{"compound": "Fe3 Ni4", "space_group": "Immm, No. 71", "method": "PBEsol", "energy of formation [eV per atom]": -0.05}